Computed values

tetragonal RhPd3Cu4 [I4/mmm, No. 139] by r²SCAN => lowest Γ-point phonon frequency excluding acoustic modes (imaginary reported as negative) 82.63 cm-1
trigonal In3As2Sb [P31m, No. 157] by PET-OMat-S+D3(BJ) (machine-learned potential) => lowest Γ-point phonon frequency excluding acoustic modes (imaginary reported as negative) 31.78 cm-1